At the r²SCAN level, a Se-for-N substitution in K2NiPbN6O12 (Fm-3) (1 out of 12) shows a total magnetization of the cell of 3 Bohr magnetons and a maximum spin magnetic moment on a single atom of 1.519 Bohr magnetons.

At the MS1 level, a neutral O interstitial in BaSr2O (Fd-3m) (32-atom cell) (remark: doubtful: the moment doesn't fit the electron count, so bands are partly filled on this k-mesh) shows a total magnetization of the cell of 6.5 Bohr magnetons and a maximum spin magnetic moment on a single atom of 0.077 Bohr magnetons.

According to DFT-LDA, a Mn-for-vanadium substitution in NbVO5 (Pnma) (1 out of 4) has a total magnetization of the cell of 2 Bohr magnetons and a maximum spin magnetic moment on a single atom of 1.348 Bohr magnetons.

At the r2SCAN+D3(BJ) level, a Te-for-Ga substitution in hexagonal gallium(III) phosphide (1 out of 18) (remark: doubtful: the moment doesn't fit the electron count, so bands are partly filled on this k-mesh) shows a total magnetization of the cell of 0.740 Bohr magnetons and a maximum spin magnetic moment on a single atom of 0.114 Bohr magnetons.

At the HSE level, Bi substituting for Si in CaMoSiO5 (C2/c) (1 in 4) shows a total magnetization of the cell of 7 Bohr magnetons.

At the revTPSS level, a Mn-for-Nb substitution in Nb3Al2C (P4_132) (1 out of 12) (remark: doubtful: the moment doesn't fit the electron count, so bands are partly filled on this k-mesh) shows a total magnetization of the cell of 2.443 Bohr magnetons and a maximum spin magnetic moment on a single atom of 2.656 Bohr magnetons.

At the r²SCAN level, a Cl-for-C substitution (2-fold site) in Mg2C3 (dimagnesium tricarbide) (P2_1/c) (1 out of 18) shows a total magnetization of the cell of 0.999 Bohr magnetons and a maximum spin magnetic moment on a single atom of 0.167 Bohr magnetons.

At the DFT-LDA level, a neutral Mg vacancy (next to 4 S) in Mg2Cd2S3Se (Cm) (supercell size: 32 atoms) (remark: doubtful: the moment doesn't fit the electron count, so bands are partly filled on this k-mesh) shows a total magnetization of the cell of 1.751 Bohr magnetons and a maximum spin magnetic moment on a single atom of 0.454 Bohr magnetons.

According to N12, a neutral Si vacancy (site 1 of 2) in BaSr2Mn2Si4O14 (C2) (supercell size: 46 atoms) has a total magnetization of the cell of 12 Bohr magnetons and a maximum spin magnetic moment on a single atom of 3.079 Bohr magnetons.

At the GGA-PBEsol level, a Mg-for-Na substitution in NaLiBa2H6 (P4/mmm) (1 out of 4) (remark: doubtful) shows a total magnetization of the cell of 0.260 Bohr magnetons and a maximum spin magnetic moment on a single atom of 0.010 Bohr magnetons.

At the r²SCAN level, a Zr-for-Zn substitution in zinc-blende ZnSe (F-43m) (1 out of 16) shows a total magnetization of the cell of 1.926 Bohr magnetons and a maximum spin magnetic moment on a single atom of 1.084 Bohr magnetons.

At the r²SCAN level, a Hg-for-In substitution (site 1 of 2) in monoclinic indium orthovanadate (C2/m) (1 out of 4) shows a total magnetization of the cell of 1 Bohr magnetons and a maximum spin magnetic moment on a single atom of 0.172 Bohr magnetons.